compound, space group, functional, result
ilmenite-type MnGeO3, R-3, "r²SCAN+U, for its lowest face", γs 0.81 J/m2; ionization potential of the surface 4.53 eV
Y2Co3, "Cmce, no. 64", "r²SCAN+rVV10, for its lowest face", γs 1.53 J/m2; Φ 2.93 eV